Calculated properties

With r²SCAN, we obtain for an In atom (bonded to 5 O and 1 H; to 5 O without the defect; 2.15 Å from the defect) at an O vacancy holding one H (charge -1; as H on metal; the missing O was bonded to 1 In and 2 Ga; nearest metals Ga at 1.8 Å, In at 2.4 Å, Ga at 2.8 Å, In at 3.4 Å and Ga at 3.5 Å) in amorphous In-Ga-Zn-O (In:Ga:Zn = 3:2:1) (remark: not checked against measurements; a learned potential made the glass; it may ionize in a larger cell; metals trap two of the electrons, and in HSE06 such forms are almost never as stable as charge +1; without the cell's charged background, about 0.2 eV higher per unit of positive charge; with the core hole its sign may differ) an initial-state In 1s binding-energy shift (relative to its element's mean in the defect-free film) of 0.52 eV and an initial-state In 1s binding-energy shift (relative to the same atom without the defect) of 0.34 eV. With r²SCAN, we obtain for an In atom (neighbours O at 2.12, 2.12, 2.14, 2.20, 2.25 and 2.38 Å; nearest metal In at 3.32 Å; 2.42 Å from the defect) at interstitial H (charge +1; as a hydroxyl; nearest metals In at 2.4 Å, In at 2.6 Å, In at 2.7 Å, In at 2.9 Å and In at 3.0 Å) in glassy In2O3 (remark: not checked against measurements; a learned potential made the glass; without the cell's charged background, about 0.2 eV higher per unit of positive charge; with the core hole its sign may differ) an initial-state In 1s binding-energy shift (relative to its element's mean in the defect-free film) of 0.10 eV and an initial-state In 1s binding-energy shift (relative to the same atom without the defect) of 0.27 eV.